With GGA-PBEsol, we obtain for ScAlP2 (P3m1) a theoretical lowest direct band-gap energy E_dir of 1.719 eV.

Calculations on the (11-20) surface plane of Al4PAs2Sb (P3m1) (slab thickness = 10.2 Å) with r²SCAN yield a theoretical lowest direct band-gap energy E_dir of 1.541 eV.

With DFT-LDA, we obtain for the (010) surface of InAl3AsBi3 (Cm) (8.9 Å film) a theoretical lowest direct band-gap energy E_dir of 0.985 eV.

Calculations on a thin film exposing the (110) face of SrCa2F6 (~10 Å slab cut parallel to {111} of the cubic parent structure, with Br occupying the outermost F sites) with PBE0@PBE yield a theoretical lowest direct band-gap energy E_dir of 6.213 eV.